Computed values

compound	space group	system	method	remark	result
wurtzite gallium nitride	-	Rh_Ga center, charge -1, spin 3/2, about C3v symmetry, nucleus: Ga with 4 N at 1.93 to 1.95 Å, 6.38 Å from the atom with the most spin, mean of 6 alike	DD-PBE0 on HSE06 geometries	the sign means little, as η is near 1	CQ(⁶⁹Ga) -3.86 MHz
ferroelectric orthorhombic hafnium oxide	-	W_Hf center, charge +1, spin 1/2, about C1 symmetry, nucleus: O with 1 W at 2.01 Å and 3 Hf at 2.15 to 2.36 Å, 2.01 Å from the atom with the most spin	HSE06	the electron may be partly the host's own	isotropic ¹⁷O hyperfine constant A_iso 2.06 MHz; anisotropic ¹⁷O hyperfine coupling constant b (A∥ = a + 2b) -4.22 MHz; e²qQ/h for ¹⁷O -2.85 MHz; asymmetry parameter η 0.78; spin density integrated over the atom's Voronoi cell 0.025 electrons; integrated p spin density inside the atomic PAW sphere 0.002 electrons
bare bixbyite In2O3(111) surface	-	reaction In* + iPrOH(g) → In(OiPr)* + H* (on O) at a top In atom (originally bonded to 5 O), surface unit cell of 1.78 nm²	ωB97M-V//r²SCAN+rVV10	not checked against measurements; a state may be metastable	reaction energy of the ligand's uptake -1.83 eV
hydroxylated α-cristobalite SiO2(101) (single silanols, 4.9 OH/nm²)	-	band of the rock of CH3 bonded to Si (mixed with the antisymmetric Si-C stretch of CH3 bonded to Si; the 3rd highest in wavenumber of 3 such; 2 modes per cell) at the reacting site before the step O-SiMe3* + HfCl4 → O-HfCl3* + SiMe3Cl (earlier: SiMe3(NMe2) binds at O-H and loses NMe2 as HNMe2), 1.6 nm² supercell	r²SCAN+rVV10	such values missed their lab check in r2SCAN+rVV10; less sure, as it couples to atoms that were held	intensity-weighted centroid of the harmonic frequencies 666 cm^-1; harmonic vibrational frequency upon H-to-D isotopic substitution 502 cm^-1
third transition state for cleavage of the Ti–O bond in the TiO2 cluster model Ti(OH)3-OTi(OH)3 by HF2⁻ in aqueous solution	-	no further explicit waters, etchant at 1 mol/L, a path on which the metal first binds the new group; at this point: Ti-O breaks	ωB97M-V/SMD//B3LYP-D4	-	Wiberg bond index of the Ti–O bond to the leaving group 0.07; central Ti atomic charge (IAO) 1.46 e; IAO charge on the leaving O -0.80 e
Cl-terminated Si(100)-(2×1) (one Cl per dimer atom)	-	etch step FNO(g) → F (held as an anion, near the surface but with no covalent bond to it) + NO (near the surface, with no covalent bond to it), with none of the surface's bonds parted, where the NO is held as a cation (the first reaction of FNO near the Si-Si back bond of (*Si)2(*SiCl)SiCl), 1.18 nm² supercell	r²SCAN+rVV10	the saddle may be that of another motion	ZPE correction to the activation energy from the adsorbed state -0.01 eV; ZPE(TS) − ZPE(separated reactants) 0.02 eV
bare Al(111)	-	ordered monolayer of the phosphonic acid C8H19O3P (R-PO(OH)2 → RPO3* + H2, R = octyl)	rev-vdW-DF2	this kind of calculation missed its lab check; at one density or more, the molecules pull a cation off the surface, and may etch it	energetically most favorable coverage on a per-molecule basis (out of 3.63, 4.15 and 4.84) 4.84 molecules/nm²
cyclo-CH2CH2CH2CH2CH adsorbed on Ir(100)	-	-	r²SCAN+rVV10//rev-vdW-DF2	the same calculation in rev-vdW-DF2 missed its lab check	formation energy ΔEf with respect to gaseous CH4 and H2 3.28 eV
monoclinic InGaZnO4 (IGZO)	No. 10	Li_Zn–Mg_Zn complex, Ga and Zn ordered in rows, charge +1, spin 1, about Cs symmetry, nucleus: Ga with 5 O at 1.87 to 2.12 Å, 1.92 Å from the atom with the most spin, mean of 2 alike	HSE06	the isotropic part lacks core polarization	A_iso(⁶⁹Ga) -41.2 MHz; axial hyperfine coupling constant b of ⁶⁹Ga (with A∥ = a + 2b) -0.60 MHz
baddeleyite (zirconia)	-	Ti_Zr–O_i complex, charge +2, atom: O with 2 O at 1.46 to 1.48 Å, 1 Ti at 2.22 Å and 1 Zr at 2.69 Å, part of the defect	r²SCAN ΔSCF	such values missed their lab check	O 1s BE shift due to initial-state effects, relative to the pristine bulk value averaged over O sites 5.81 eV
substitutional W on the Ni site at the NiAl(110)/Ru(0001) coincidence interface	-	A = 0.93 nm² per solute, coincidence lattice of 8:15 surface meshes, azimuthal rotation 30°, Ru strained by -0.2% and -2.2%	RPBE	the same calculation in r2SCAN missed its lab check; an idealized interface, with no sites tried inside the Ru; the conductor would break within itself first	effect of solute on work of separation, per solute atom, Rice-Wang (positive = cohesion-enhancing, negative = embrittling), NiAl-side fracture surface carrying the solute 0.85 eV
third transition state in the aqueous cleavage of the Si-O bond of Si(OH)F2-OH by HF2⁻	-	3 further explicit waters, etchant at 1 mol/L, associative path; at this point: Si-O breaks	ωB97M-V/SMD//B3LYP-D4	-	Wiberg bond index of the Si–O bond to the leaving group 0.08; central Si atomic charge (IAO) 2.09 e; IAO charge on the leaving O -0.83 e
fluorinated m-ZrO2(-111) with 18.0 F/nm²	-	reaction Zr(OH)* + F* + H2O(g) → Zr(OH)2* + HF(g) at a top Zr atom (originally bonded to 6 F; already out on the surface, 6.4 Å from its lattice site), on a reconstructed surface, cell area 1.33 nm²	rev-vdW-DF2//r²SCAN+rVV10	not checked against measurements; a state may be metastable; includes a rearrangement of the surface; the surface has many rebuilt forms, and lower ones may exist; the surface is metastable, as it has a lower form	reaction energy of the ligand's uptake 0.04 eV
a-HfAl2O5	-	one H2 molecule, at one cell's bottleneck, in a ring of 3 Al, 2 Hf and 5 O atoms, centred 1.85 Å from the nearest atom of the undisturbed glass, closest contact H to O 1.79 Å, at the transition state	r²SCAN+rVV10	a learned potential made the glass; for the intact gas, which may also react with the glass	overall charge on the molecule by Bader partitioning -0.04 e; bond length r of the molecule 0.739 angstrom; largest single-atom displacement of the glass network 0.35 angstrom; strain energy stored in the glass 0.38 eV
hydroxylated α-Al2O3(0001), with 15.3 bridging OH per nm²	-	C atom (in a molecule with no bond to the surface; bonded to 3 H and C) of intact adsorbed HexSH, coverage 0.73 per nm²	r²SCAN ΔSCF on r²SCAN+rVV10 geometries	its lab check passed, but had no case like this	C 1s BE (vs. E_vac of the adsorbate-free surface, one-point calibration to experiment) 289.48 eV
cubic SiC (silicon carbide)	No. 216	C-site N in the core of the 30° C-core Shockley partial, Burgers vector 1/6⟨112⟩, line along ⟨110⟩, glide plane (111), core structure: glide set, with its core atoms paired along the line, one defect per 12.3 Å of line	r2SCAN	this method missed its lab check in Si	segregation energy to the dislocation with EF at VBM + 0.49 eV, sign chosen so that positive means attraction 0.86 eV; segregation energy to the dislocation with EF at VBM + 1.72 eV, sign chosen so that positive means attraction 2.41 eV
gaseous YCl2(SH)	-	name: dichloro(sulfanyl)yttrium	binary-encounter-Bethe (BEB) theory on G0W0 levels//ωB97X-D3(BJ)	not checked against measurements	electron-impact total ionization cross section (TICS) at 100 eV 14.7 Å²; electron-impact total ionization cross section (TICS) at 200 eV 11.2 Å²; electron-impact total ionization cross section (TICS) at 500 eV 6.34 Å²; electron-impact total ionization cross section (TICS) at 1000 eV 3.78 Å²
amorphous indium gallium oxide with an atomic In:Ga ratio of 1:5	-	O atom (bonded to 3 Ga; 2.90 Å from the defect) at an O vacancy (charge 0; the missing O was bonded to 4 Ga; nearest metals Ga at 1.5 Å, Ga at 2.0 Å, Ga at 2.3 Å, Ga at 2.4 Å and Ga at 3.3 Å)	HSE06 on r²SCAN geometries	such values missed their lab check; a learned potential made the glass	oxygen-17 quadrupolar coupling C_Q 5.44 MHz
Si3N4 on the polar faces of Al0.25Ga0.75N	-	N atom (bonded to 1 N at 1.51 Å and 2 Si at 1.80 to 1.90 Å; 3.1 Å from the defect's centre; 2.2 Å into the amorphous Si3N4 from the interface at the N face (000-1) of Al0.25Ga0.75N) at an N dangling bond (backed by two Ga and one Al) (charge +1; 0.6 Å into the Al0.25Ga0.75N from the interface at the N face (000-1) of Al0.25Ga0.75N) in a stack	PBEsol ΔSCF on HSE06 geometries	atoms' shifts narrowly missed their lab check; one small model of the interface; the defect has rebonded away from its first site; includes this model's interface dipole	N 1s binding energy minus its average over interior sites of the Al0.25Ga0.75N without the defect 2.00 eV; initial-state contribution to the N 1s core-level shift relative to the mean line position inside defect-free Al0.25Ga0.75N 1.74 eV; screening part of ΔBE(N 1s) vs. avg. BE inside defect-free Al0.25Ga0.75N 0.26 eV
DMAS precursor on a clean RuO2(110) surface	-	molecular adsorption, coverage 0.85 nm⁻²	rev-vdW-DF2	the same calculation in r2SCAN+rVV10 missed its lab check; at best metastable, as a reacted form is lower in r2SCAN+rVV10	E_slab+ads − E_slab − E_ads,free -1.76 eV
wurtzite ZnO	P63mc	Al on Zn's site next to Li on Zn's site, charge 0, Cs symmetry, local vibrational mode: the 4th highest of 10, mostly of atoms other than the defect's Al and Li	r2SCAN	its lab check passed, but had no case like this	harmonic wavenumber ν̃ 657 cm^-1
electron-impact ion-pair formation from gas-phase ZnCl(OAc) yielding ZnCl⁻ and rearranged OAc⁺	-	-	CCSD(T)//ωB97X-D3(BJ)	not checked against measurements	thermochemical threshold Eth(0 K) 10.15 eV
the aqueous cleavage of the W-N bond of WO2(OH)-NHWO2OH (a cluster model of the oxidised surface of a nitride of W) by F⁻	-	3 further explicit waters, etchant at 1 mol/L, a path on which the metal first binds the new group	LC-ωPBE-D3(BJ)/SMD//B3LYP-D4	this method missed its lab check; the metal has fewer neighbors than in many solids, so may react far more easily than its film; the metal may hold too few waters; ωB97M-V's barriers on metals are below measured ones; forms with a further bridge, which can be much lower, were left out	ΔG‡ at 25 °C (maximum rise in G from the reactants or any prior minimum) 32.9 kJ/mol; log10 of the pseudo-first-order Eyring rate constant per bond in s⁻¹ at 25 °C and 1 mol/L etchant 7.0
orthorhombic TiSi2 (titanium disilicide)	No. 70	tin atoms randomly occupying silicon lattice sites, 9% of Si sites, equivalent to 6.2 per 100 total lattice sites, no thermal vibrations, isotropic average	LDA + Kubo-Greenwood on PBEsol geometries	the extrapolation to zero broadening is over 20% unsure	residual electrical resistivity 13.1 μΩ·cm; ρ_res/c (c = defect concentration) 2.1 μΩ cm per % of sites